First-principles data

| Formula | Space group | Method | Result |
|---|---|---|---|
| barium copper gold arsenide Ba₂CuAu₃As₄ | P-4m2 | r2SCAN meta-GGA | magnitude of the Cu quadrupole coupling constant 4.42 MHz; frequency of the uppermost Cu NQR line 2.21 MHz |
| silver palladium chloride Ag₂PdCl₄ | Cmce | r2SCAN meta-GGA | occupation n_4d per Ag atom 9.9; silver 4d band centre (filled states only, valence band top at zero) -2.20 eV; occupation n_4d per Pd atom 8.8; palladium 4d band centre (filled states only, valence band top at zero) -2.26 eV; occupation n_3p per Cl atom 5.5; chlorine 3p band centre (filled states only, valence band top at zero) -3.50 eV |
| sodium cobalt chromium fluoride NaCo₂CrF₈ | Cmmm | r2SCAN+U | Bader volume averaged over Na sites 7.5 Å^3; Bader volume averaged over Co sites 9.5 Å^3; Bader volume averaged over Cr sites 7.5 Å^3; Bader volume averaged over F sites 13.6 Å^3 |
| Y-Ag-Ga compound Y₂AgGa | Amm2 | r2SCAN meta-GGA | resistivity–mean free path product along the worst axis 36.1 ×10⁻¹⁶ Ω m²; current spin polarization 2 % |
| Ta-Ru-Cu compound Ta₅Ru₆Cu | Immm | r2SCAN meta-GGA | interband ε2 averaged over 800–2500 nm 41 |
| La8As3Te4S | R-3m | r2SCAN+rVV10 | elastic tensor component C11 113 GPa; elastic tensor component C12 33.7 GPa; elastic tensor component C13 51.8 GPa; elastic tensor component C33 97.9 GPa; elastic tensor component C44 55.2 GPa; elastic tensor component C14 -23.8 GPa |
| cubic Laves phase YCo₂ | Fd-3m | r2SCAN meta-GGA | interband contribution to ε2 at 3 eV 15; interband contribution to ε2 at 5 eV 7.6 |
| TlHSeO₄ | P2₁/m | HSE06 hybrid DFT | calculated energy gap 5.10 eV |
| barium scandium gallium oxide Ba₃ScGa₂O₈ | C2/m | r2SCAN meta-GGA | magnetic polarization J 0.054 T |
| lead zirconium oxide PbZrO₄ | I4₁md | r2SCAN meta-GGA | shear elastic modulus 72.3 GPa; modulus of elasticity 191 GPa; Poisson ratio (ν) 0.32; density ρ 7.45 g/cm³; bulk modulus (K) 175 GPa; universal anisotropic index 2.0 |
| Rb3Hg2ZnF9 | P-3m1 | r2SCAN meta-GGA | ⟨q_Bader⟩(Rb) 0.91 e; ⟨q_Bader⟩(Hg) 1.31 e; ⟨q_Bader⟩(Zn) 1.53 e; ⟨q_Bader⟩(F) -0.77 e |
| calcium manganese nitride Ca₅MnN₅ | Pbcm | r2SCAN meta-GGA | energy above the hull (EAH) 0.0 meV/atom; cohesive energy 4.44 eV per atom; density ρ 3.26 g/cm³ |
| Ca-Pd-Au compound CaPd₂Au | P4/mmm | r2SCAN meta-GGA | Ca-site Vzz 0.23 ×10²¹ V/m²; (Vxx − Vyy)/Vzz at the Ca site 0.00; magnitude of the Ca quadrupole coupling constant 0.226 MHz; frequency of the uppermost Ca NQR line 0.049 MHz; Pd-site Vzz -8.88 ×10²¹ V/m²; (Vxx − Vyy)/Vzz at the Pd site 0.02 |
| Sr-Au-In-Al compound Sr₂Au₄In₃Al | P-4m2 | r2SCAN meta-GGA | unscreened Drude ħω_p 4.99 eV; minimum principal-axis bare plasma energy ħω_p,min 3.51 eV; lowest-energy plasmon 8.76 eV; plasmonic FOM (−Re ε/Im ε) at 633 nm 0.67; fraction of incident sunlight absorbed by an opaque specimen 30 %; visible light transmittance of a 10 nm film 28 % |
| Ti3MoCo2 | P4/mmm | r2SCAN meta-GGA | magnitude of the Co quadrupole coupling constant 27.2 MHz; frequency of the uppermost Co NQR line 5.83 MHz |
| Zr2Zn7 | R-3m | r2SCAN meta-GGA | net magnetic moment μ 0.00 μ_B/atom |